First-principles data

crystal  space group  case  theory  remark  nuclear quadrupole coupling constant CQ of ⁴⁷Ti [MHz]
monoclinic HfO2  P21/c  S on O's site next to Ti on Hf's site, charge -1, spin 1/2, on the O site with 3 Hf at a mean 2.08 Å, about C1 symmetry, nucleus: Ti with 5 O at 1.91 to 2.20 Å and 1 S at 2.31 Å, part of the defect and with the most spin  r2SCAN on HSE06 geometries  not checked against measurements  43.6
rutile TiO2  P4_2/mnm  yttrium-on-titanium substitution, charge 0, spin 1/2, about C1 symmetry, nucleus: Ti with 6 O at 1.83 to 2.11 Å, 2.11 Å from the atom with the most spin  r2SCAN on HSE06 geometries  the sign means little, as η is near 1  -17.9
tetragonal SrTiO3  -  rhenium-on-titanium substitution, charge 0, spin 3/2, about C4h symmetry, nucleus: Ti with 6 O at 1.93 to 1.96 Å, 3.92 Å from the atom with the most spin, mean of 6 alike  PBEsol on HSE06 geometries  not checked against measurements; some of the distortion may be the host's own  -2.53
wurtzite AlN  -  titanium-on-aluminum substitution, charge -1, spin 1, about C3v symmetry, nucleus: Ti with 4 N at 2.07 to 2.22 Å, part of the defect and with the most spin  r2SCAN on HSE06 geometries  not checked against measurements  5.98